Task: estimate the r²SCAN shifted to the HSE06 gap result for Ba4SrSn5O15 in P4/mmm.
Answer: onset of direct absorption at 1 per μm 3.16 eV, computed onset above band gap 0.60 eV, onset of direct absorption at 10 per μm 5.47 eV, direct absorption at 589 nm 0.00 per μm and efficiency of an ideal solar cell 0.5 μm thick by direct absorption 2.3 %

Q: What does r2SCAN meta-GGA give for rhombohedral Ag3SeF in R3?
A: The bulk over shear modulus is 4.00, the longitudinal sound speed is 2.94 km/s, the transverse sound speed is 1.27 km/s, the mean sound speed is 1.44 km/s, the Debye temperature is 157 K and the minimum lattice thermal conductivity is 0.41 W/(m K).